Calculated properties

rev-vdW-DF2//r²SCAN+rVV10 predicts that SO2Cl2 adsorbed on α-cristobalite SiO2(101) with 4.9 single silanols per nm² (coverage 0.61 per nm², intact) (remark: the same calculation in r2SCAN+rVV10 missed its lab check) has an energy of adsorption, negative when adsorption is favorable of -0.40 eV.